DFT results

Formula, Space group, Case, Functional, Result
Ti2Pt3Ga, P2/m, -, r2SCAN, plasma frequency 3.25 eV; rms Fermi velocity 4.51 ×10⁵ m/s; resistivity times mean free path 23.1 ×10⁻¹⁶ Ω m²; lowest plasma frequency 1.76 eV; highest plasma frequency 4.17 eV; resistivity times mean free path along best axis 15.2 ×10⁻¹⁶ Ω m²
ScCo3B, Pm-3m, -, r2SCAN, states at the Fermi level per eV per atom of its element (Sc 3d) 0.058; states at the Fermi level per eV per atom of its element (Co 3d) 0.45; states at the Fermi level per eV per atom of its element (B 2p) 0.052
CaLaIr4Si4, P4/mmm, 193Ir Mössbauer spectrum, r2SCAN, isomer shift against Ir metal (Ir) -0.08 mm/s
BiRhS2, R-3m, -, r2SCAN, nearest neighbours (Rh–S) 2.37 Å; nearest neighbours (Bi–S) 2.83 Å